First-principles data

- CaH2O2, freestanding sheet, +1.5% biaxial strain in its plane: PBEsol (remark: without LO-TO splitting) maximum zone-center phonon frequency (no LO-TO splitting) 3775 1/cm
- ZnCuH3 in No. 221: r2SCAN+D3(BJ) density of states at the Fermi energy 0.172 states/eV per atom
- AuFeV2O7 in C2: PBE highest spin moment of any atom 3.735 μB
- V6Ca2BaO15 in No. 1: PBE+U lattice parameter a 3.849 Å, cell length b 8.498 Å, lattice parameter c 9.472 Å